First-principles data

* L12 Pd3V, ε_[001] = +4.5%, uniaxial: r2SCAN+SOC maximum absolute local orbital moment 0.023 μ_B